## tungsten disilicide (I4/mmm), (110) facet, axes: 3.2 × 3.2 × 7.9 Å
optB88-vdW//rev-vdW-DF2 results
remark: not checked against measurements
work function: 4.5 eV
observed: WSi2 (I4/mmm): work function = 4.62 eV

## aqueous cleavage of the Si-Cl bond of Si(OSiH3)2(OH)-Cl (a cluster model of SiO2 with leftover Cl) by acid hydrolysis with H3O⁺, 3 further explicit waters, etchant at 1 mol/L, associative path
ωB97M-V/SMD//B3LYP-D4 results
remark: this method missed its lab check; probably too high, as the hydronium must stay beside the bond
gas-phase electronic contribution to the activation free energy at 25 °C: 90.7 kJ/mol
solvation contribution to the Gibbs free energy of activation (implicit solvent, 25 °C): -98.6 kJ/mol
zero-point vibrational energy (ZPVE) contribution to the Gibbs energy of activation at 25 °C: 12.9 kJ/mol
thermal contribution to the activation enthalpy (excluding zero-point energy) at 25 °C: -8.1 kJ/mol
entropy correction (-TΔS) to the Gibbs activation energy at 25 °C: 72.6 kJ/mol

## amorphous In-Ga-Zn oxide (In:Ga:Zn = 2:3:1), In atom (bonded to 5 O at 2.07 to 2.21 Å), defect-free, quenched sample 1
LAK on r2SCAN geometries results
remark: such values missed their lab check, which had only other elements; a learned potential made the glass
indium-115 quadrupolar coupling C_Q: -141 MHz

## layered hexagonal GaN with Hf donors on 18.8% of the cation sublattice and compensating metal-site vacancies on 6.25% of it, flat layers imposed, stress-free, one quasi-random Ga36Hf9N48 cell
r2SCAN+rVV10 results
ECN of Ga: 3.8
mean bond distance of Ga to its bonded neighbours: 1.966 Å
ECN of Hf: 4.3
mean bond distance of Hf to its bonded neighbours: 2.072 Å
ECN of N: 3.7
mean bond distance of N to its bonded neighbours: 1.988 Å

## the gas-phase dissociation AlH(OiPr)⁺ → AlH⁺ + OiPr
ωB97M-V//ωB97X-D3(BJ) results
remark: not checked against measurements
dissociation energy D_0: 4.96 eV

## clean (100)-oriented tungsten surface, one impact of a neutral 25 eV He atom, incident along the normal, on a line that passes 1.46 Å from W at the top and 1.59 Å from W at the top, slab at 0 K, depths below the host's highest atom, negative above it
r2SCAN molecular dynamics results
remark: one trajectory, not a mean
E_kin,proj(t = 12.5 fs): 11.52 eV
E_kin,proj(t = 15.7 fs): 14.62 eV
E_kin,proj(t = 34.3 fs): 12.29 eV
E_kin,proj(t = 44.2 fs): 0.75 eV
E_kin,proj(t = 52.7 fs): 12.23 eV
E_kin,proj(t = 78.7 fs): 9.86 eV

## bare NiAl(110), surface Al atom (bonded to 8 Ni and 5 Al, and to C of the adsorbate; 2.0 Å below the adsorbate-free surface's top heavy atom) beside reacted CF (split into C (on Al and Ni) and F (on Al)), coverage 1.08 per nm²
r2SCAN ΔSCF on r2SCAN+rVV10 geometries results
remark: its lab check passed, but had no case like this; other products may be lower
Al 2p3/2 CLS relative to the substrate component: 0.21 eV
initial-state contribution to the Al 2p3/2 core-level shift relative to the substrate peak: 0.24 eV
final-state relaxation term in BE(Al 2p3/2) − BE(substrate Al 2p3/2): -0.03 eV

## monoclinic HfO2 (P21/c), Sr on Hf's site, net spin 1 μB at charge -1 and 0 μB at charge -2
HISS results
remark: one charge is never the lowest (negative U); the host also self-traps holes; such values missed their lab check
vertical photoluminescence energy for hole capture at charge -2: 0.13 eV
E_opt (vertical), hole photoionization to the valence band from charge -1: 3.34 eV

## wurtzite AlN with Mg on 16.7% of the cation sites and Ti on 16.7% of the cation sites, stress-free, one quasi-random Al32Mg8Ti8N48 cell
PBEsol results
remark: the same calculation in r2SCAN+rVV10 missed its lab check
electromechanical coupling coefficient k_t²: 13.0 %

## ZrO2 (P42/nmc), H on O's site
DD-RSH-CAM results
remark: the carriers may be the host's own; a further charge may be stable; this method missed its lab check
most positive stable charge state: 3 e
lowest stable net charge: -1 e

## hydroxylated low-cristobalite SiO2(101) with 4.9 non-geminal silanols per nm², etch step (*O)2SiF2 + HCl(g) + H2O(g) → (*O)SiClF2 + *OH + H2O(g) (HCl breaking the Si-O back bond, with H2O as the proton's relay; once the site has reacted with 1 HF), 1.63 nm² cell
RPBE//r2SCAN+rVV10 results
remark: not checked against measurements
ΔE (separated reactants → separated products): 0.71 eV
reaction energy ΔE = E(separated products) − E(separated reactants), best site found: 0.25 eV
energy of reaction from the isolated reactants to the adsorbed products, without desorption: 0.37 eV

## amorphous Si3N4 film surface with NH2 and NH site densities of 4.3 and 4.3 nm⁻², respectively, MoCl5 adsorbed on a full inhibitor layer of 2,2,6,6-tetramethyl-3,5-heptanedione (enol) (bound by Hthd + NH2* → C11H19O2* + NH3; 1.7 per nm²), less one molecule per cell,, 1.16 nm² cell
transition-state theory on rev-vdW-DF2//r2SCAN+rVV10 results
remark: not checked against measurements; one patch of a glass that a learned potential made; the adsorbed precursor is ionized, so this holds only at about one per cell; the reference layer relaxed to a lower form; the slab has a lower form; with estimated vibrations
Arrhenius desorption activation energy of the intact molecule at 400 °C: 0.84 eV
lg(k_des/s⁻¹), molecular desorption, T = 250 °C: 8.4
lg(k_des/s⁻¹), molecular desorption, T = 400 °C: 10.3
lg(k_des/s⁻¹), molecular desorption, T = 550 °C: 11.4